Computed values

| crystal | space group | system | functional | formation energy from the elements [eV/atom] | observed |
|---|---|---|---|---|---|
| intermetallic Y3Rh | Pnma, #62 | - | PBE | -0.51 | - |
| Rb2NaLuBr6 (rubidium sodium lutetium bromide) | I4/m, #87 | - | r2SCAN+rVV10 | -2.03 | - |
| VMnNi2Sb2 (vanadium manganese nickel antimonide) | P-4m2, #115 | - | r2SCAN | -0.32 | - |
| BaGa2GeSe6 | P1 | - | PBEsol | -0.82 | - |
| LiSc2HfC2 | P63/mmc | - | r2SCAN | -0.62 | - |
| intermetallic Rb2PtAu2 | Immm, #71 | - | r2SCAN | -0.23 | - |
| H2Cl2O5 | Cmc2_1, #36 | - | r2SCAN+D4 | -0.24 | - |
| Ni7V2O11 | P-1 | - | r2SCAN+U | -1.54 | - |
| MnSeO3 | Pnma | - | r2SCAN+rVV10 | -1.39 | MnSeO3 (amorphous): formation enthalpy = -1.439 eV/atom (298 K, solution calorimetry) |
| RhAs2 (rhodium arsenide) | P2_1/c, #14 | - | r2SCAN | -0.57 | - |
| Ag2RaGeS4 | I-42m, #121 | - | r2SCAN | -0.91 | - |
| intermetallic Na2MgHg3 | P6_3/mmc, #194 | - | r2SCAN | -0.20 | - |
| ZnMnF6 (zinc manganese fluoride) | R-3, #148 | - | r2SCAN | -2.66 | - |
| PdH (palladium hydride) | F-43m, #216 | - | PBEsol | -0.17 | - |
| RaAg2SnTe4 (radium silver tin telluride) | I222, #23 | - | r2SCAN+rVV10 | -0.61 | - |
| TaVMn | Imma | - | PBE | -0.23 | - |
| SrY2O4 (strontium yttrium oxide) | Cmcm, #63 | - | r2SCAN | -3.59 | - |
| Ba2CaWO6 (barium calcium tungsten oxide) | I4/m, #87 | - | r2SCANh | -3.06 | - |
| LiPdF3 | R-3 | - | r2SCAN+rVV10 | -2.07 | - |
| intermetallic Ta3Ni7Ga2 | P-3m1, #164 | without spin polarization | r2SCAN | -0.31 | - |
| NaMnF4 (sodium manganese fluoride) | C2/c, #15 | - | r2SCAN+U+rVV10 | -2.89 | - |
| Zr4InGe7 (zirconium indium germanide) | I-4m2, #119 | - | r2SCAN | -0.59 | - |
| intermetallic PtGaAl | Pnma, #62 | - | r2SCAN | -0.69 | - |
| CeTh | P4/nmm | no spin | r2SCAN | 0.03 | - |
| Ti2PtH2 (titanium platinum hydride) | I4/mmm, #139 | - | rev-vdW-DF2 | -0.66 | - |
| Be3WN4 (beryllium tungsten nitride) | Pmn2_1, #31 | - | r2SCAN | -0.98 | - |
| Ra2TiReO6 (radium titanium rhenium oxide) | P4mm, #99 | - | r2SCAN+U | -2.79 | - |
| Zn2NiF6 (zinc nickel fluoride) | P-31m, #162 | - | r2SCAN+rVV10 | -2.47 | - |
| Zr2IBr3 | Pmn21 | - | r2SCAN+rVV10 | -1.37 | - |
| TaSeS | P3m1, #156 | - | r2SCAN+rVV10 | -1.04 | - |
| Na3Y3I4Br8 | P2/m | - | PBE | -1.65 | - |
| AgAuIn2Se4 (silver gold indium selenide) | Pc, #7 | - | r2SCAN+rVV10 | -0.43 | - |